Calculated properties

Cl on S's site in PdGeS3 [C2/m] (site 4i at 0.13 0 0.97, in the growth that favours it most) was studied in r2SCAN+rVV10 with HSE06 band edges, where its formation energy E_f of the defect with charge +1 for a Fermi level at the top of the valence band equals -0.13 eV, its formation energy E_f of the defect with charge 0 for a Fermi level at the top of the valence band equals 1.64 eV, its formation energy E_f of the defect with charge -1 for a Fermi level at the top of the valence band equals 3.41 eV and its formation energy E_f of the defect with charge -2 for a Fermi level at the top of the valence band equals 6.31 eV.
Within HSE06, LaSiO3F(10-10) surface [P-62c] (2 O termination above 2 La, from the bulk band edges) is found to have a conduction band minimum below the vacuum level of -0.40 eV.
ordered Ba0.75Sr0.25F2(110) surface [I4/mmm] (BaSrF4 termination above Ba2F4, from the bulk band edges) was studied in r2SCAN, where its conduction band minimum below the vacuum level equals 0.06 eV.
Within r2SCAN+rVV10 with HSE06 band edges, a F(O) center in SnB2O3F2 [P31m] (remark: further charges may be stable) is found to have a (1+/0) thermodynamic transition level above the valence band edge of 4.16 eV and a (1+/0) thermodynamic transition level below the conduction band edge of 1.64 eV.